TaIr3O8 (No. 148)
functional: PBEsol
elastic constant C33: 387.4 GPa
elastic constant C44: 149.1 GPa
ν_VRH: 0.332
longitudinal sound velocity v_l (polycrystalline): 6.201 km/s
polycrystalline transverse sound velocity: 3.107 km/s
elastic-constant Debye temperature T_D: 483.8 K